Simulation summary

rhombohedral MgCd4Te5 [R3m], F replacing Te (FTe), Wyckoff site 3a, (x, y, z) = (0, 0, 0.35), atomic chemical potentials minimizing the defect formation energy / r2SCAN+rVV10 with HSE06 band edges / E_form at the VBM (q = +1) 0.94 eV / E_form at the VBM (q = 0) 2.59 eV / E_form at the VBM (q = -1) 3.53 eV